Computed values

ZnAlAsSe (R3m) / MACE-MPA-0 (machine-learned potential) / elastic constant C44 28.98 GPa / Hill-averaged Poisson ratio 0.299 / speed of sound (longitudinal, polycrystalline) 5.080 km s⁻¹ / transverse sound velocity v_t of the polycrystalline aggregate 2.722 km s⁻¹ / Debye characteristic temperature from elastic data 316.0 K
RuCuAl4 (P4/nbm) / PET-OMAD-S (machine-learned potential) / elastic constant C44 28.04 GPa / Hill-averaged Poisson ratio 0.370